Simulation summary

When CaAg6O8 (space group #225) is calculated with r2SCAN, the highest NQR line (O) is 2.71 MHz.
We ran r2SCAN on RbBa2(N3)5 (space group #13) and found that its field gradient Vzz (Rb) is -3.96 ×10²¹ V/m², its field gradient's asymmetry (Rb) is 0.06, its quadrupole coupling size (Rb) is 12.8 MHz, its highest NQR line (Rb) is 6.40 MHz, its field gradient Vzz (Ba) is 3.23 ×10²¹ V/m² and its field gradient's asymmetry (Ba) is 1.
We ran r2SCAN+rVV10 on Nd2(XeF2)5(AsF6)6 (space group C2/m) and found that its nearest neighbours (As–F) is 1.71 Å, its nearest neighbours (Xe–F) is 1.95 Å and its nearest neighbours (Nd–F) is 2.33 Å.
When Sc3Si2 (space group #127) is calculated with r2SCAN, the wavelength (dip in reflectance) is 740 nm and the reflectance (dip in reflectance) is 43 %.